Task: estimate the HSE result for the (110) surface of Hf2InB2 (Cmmm) (9.1 Å film) (remark: doubtful: it includes the strain energy of another functional's geometry).
Answer: surface energy 2.3 J m-2

Q: What does SOGGA give for a (110)-oriented Hg2CdSe2Te surface (Cmc21) (13.2 Å thick)?
A: The ionization potential is 5.2 eV.

Q: What does HSE give for a (100)-oriented InPt2Sr2 surface (C2/c) (19.9 Å thick)?
A: The density of electronic states g(E) within roughly 0.2 eV on either side of the Fermi level is 0.380 states/eV per atom.

Task: estimate the DFT-LDA result for a (10-10)-oriented Au2Nb surface (P6/mmm) (16.0 Å thick).
Answer: density of electronic states g(E) within roughly 0.2 eV on either side of the Fermi level 0.736 states/eV per atom

Q: What does WC give for Se substituting for S (site 3 of 3) in CdHg2S3 (Cc) (1 in 18) (remark: doubtful: it includes the strain energy of another functional's geometry)?
A: The substitution energy E_sub is 0.2 eV.

Q: What does BEEF-vdW give for Ag4Sr2TeS3 (Amm2) (remark: doubtful: the cell and its end members may not have kept one structure)?
A: The energy relative to the composition-weighted average of SrAg2Te2 and SrAg2S2 in their I4/mmm forms is 21.09 meV/atom.

Task: estimate the r²SCAN result for a neutral Mg vacancy (site 2 of 4) in Mg7CuO8 (P4/mmm) (64-atom cell).
Answer: density of electronic states g(E) within roughly 0.4 eV on either side of the Fermi level 0.141 states/eV per atom

Q: What does GGA-PBEsol give for a neutral nitrogen vacancy (next to 4 Hf and 2 W) in W3HfN2 (P4mm) (24-atom host supercell)?
A: The density of electronic states g(E) within roughly 0.4 eV on either side of the Fermi level is 0.420 states/eV per atom.